First-principles data

Crystal & Case & Method & Average QTAIM atomic charge of Hf [e] & Average QTAIM atomic charge of Zr [e] & Average QTAIM atomic charge of O [e] \\
\hline
polar Pca2₁ orthorhombic Hf0.5Zr0.5O2 & film constrained in plane to the (011) net of the polar phase, biaxially strained by -3%, own lowest-energy orientation, alloy modeled by one Hf16Zr16O64 SQS & r2SCAN+rVV10 & 2.72 & 2.69 & -1.35 \\